* Ni9ZnSi2 in P4/mmm: r2SCAN interband ε2 (0.5 eV) 43, interband ε2 (0.75 eV) 62, interband ε2 (1 eV) 72, interband ε2 (1.25 eV) 64, interband ε2 (1.5 eV) 47, interband ε2 (2 eV) 25
* RhCu₈ in I4/mmm, No. 139: r2SCAN interband ε2 (3 eV) 9.8, interband ε2 (5 eV) 6.0
* Sr₂Ta₅O₉ in P4/mmm, No. 123: r2SCAN interband ε2 (3 eV) 5.6, interband ε2 (5 eV) 2.6
* Ni₇GeSi₂ in I4/mmm, No. 139: r2SCAN interband ε2 (0.5 eV) 65, interband ε2 (0.75 eV) 48, interband ε2 (1 eV) 40, interband ε2 (1.25 eV) 37, interband ε2 (1.5 eV) 33, interband ε2 (2 eV) 17
* CaLaPt₅Ge₂ in P4/mmm, No. 123: r2SCAN interband ε2 (0.5 eV) 64, interband ε2 (0.75 eV) 36, interband ε2 (1 eV) 26, interband ε2 (1.25 eV) 33, interband ε2 (1.5 eV) 42, interband ε2 (2 eV) 27
* NbVB4 in Immm: r2SCAN interband ε2 (3 eV) 10, interband ε2 (5 eV) 9.4
* VRu₂Rh₈ in C2/m, No. 12: r2SCAN interband ε2 (3 eV) 19, interband ε2 (5 eV) 4.5
* Yb3GaC in Pm-3m: r2SCAN interband ε2 (0.5 eV) 80, interband ε2 (0.75 eV) 32, interband ε2 (1 eV) 12, interband ε2 (1.25 eV) 7.6, interband ε2 (1.5 eV) 8.1, interband ε2 (2 eV) 11
* Mg₈PtAu₂ in C2/m, No. 12: r2SCAN interband ε2 (0.5 eV) 86, interband ε2 (0.75 eV) 42, interband ε2 (1 eV) 31, interband ε2 (1.25 eV) 24, interband ε2 (1.5 eV) 17, interband ε2 (2 eV) 19
* VMoGaC in P-3m1, No. 164: r2SCAN interband ε2 (3 eV) 17, interband ε2 (5 eV) 10
* CaLa₃In₁₂ in P4/mmm, No. 123: r2SCAN interband ε2 (0.5 eV) 57, interband ε2 (0.75 eV) 49, interband ε2 (1 eV) 51, interband ε2 (1.25 eV) 44, interband ε2 (1.5 eV) 39, interband ε2 (2 eV) 20
* YZrPt in Pnma, No. 62: r2SCAN interband ε2 (3 eV) 11, interband ε2 (5 eV) 13
* BaAu₂GaGe in P4/nmm, No. 129: r2SCAN interband ε2 (0.5 eV) 58, interband ε2 (0.75 eV) 42, interband ε2 (1 eV) 40, interband ε2 (1.25 eV) 35, interband ε2 (1.5 eV) 27, interband ε2 (2 eV) 17
* Sc₃P₂ in Pnma, No. 62: r2SCAN interband ε2 (3 eV) 11, interband ε2 (5 eV) 8.2
* Sr2Ir3ZnSn4 in P-4m2: r2SCAN interband ε2 (0.5 eV) 78, interband ε2 (0.75 eV) 52, interband ε2 (1 eV) 33, interband ε2 (1.25 eV) 25, interband ε2 (1.5 eV) 19, interband ε2 (2 eV) 13
* Nb₆GeSb in Pm-3, No. 200: r2SCAN interband ε2 (3 eV) 21, interband ε2 (5 eV) 9.6